DFT results

r²SCAN predicts that Yb2OS2 (P21/c) has a plasma frequency of 0.56 eV, a rms Fermi velocity of 0.84 ×10⁵ m/s, a resistivity times mean free path of 198 ×10⁻¹⁶ Ω m², a lowest plasma frequency of 0.24 eV, a highest plasma frequency of 0.83 eV and a resistivity times mean free path along best axis of 131 ×10⁻¹⁶ Ω m².
r²SCAN gives CoPt2 (Cmcm) a shear modulus of 88.6 GPa, a Young's modulus of 236 GPa, a Poisson ratio of 0.33, a density of 17.5 g/cm³, a hydrostatic bulk modulus of 230 GPa and a universal anisotropy index of 0.67.
r²SCAN gives the titanium tin sulfide Ti6Sn2S (#189) a plasma frequency of 2.43 eV, a rms Fermi velocity of 2.25 ×10⁵ m/s, a resistivity times mean free path of 20.2 ×10⁻¹⁶ Ω m², a lowest plasma frequency of 1.63 eV, a highest plasma frequency of 3.53 eV and a resistivity times mean free path along best axis of 10.1 ×10⁻¹⁶ Ω m².
r²SCAN predicts that intermetallic BaMg11Au (#12) has a colour CIELAB (L*) of 91, a colour CIELAB (a*) of 0.00, a colour CIELAB (b*) of 1 and a colour CIELAB (C*) of 1.